Calculated properties

Formula, Symmetry, System, Method, Calculated direct band gap [eV]
antimony telluroiodide, "C2/m, No. 12", at the r2SCAN+rVV10 geometry, PBE0, 2.18